Calculated properties

r2SCAN predicts that PNbS4 [I-4] (-2% biaxial strain in the (001) plane) has a lowest optical phonon at the zone centre (negative if imaginary) of 113.2 cm⁻¹.

LDA predicts that Ni2 Pd1 Pt1 Si4 [No. 6] (-1% (010) biaxial strain) has a volume of 13.0 Å³ per atom.

PET-OMat-S (machine-learned potential) predicts that Ge1 Pt6 Si2 [No. 174] (-1.5% (0001) biaxial strain) has an energy relative to the unstrained cell of 5.319 meV/atom and a mean in-plane stress, positive in tension of -3.772 GPa.

EAM (force field) gives Co3 Pd2 [No. 12] a bulk modulus of 186 GPa.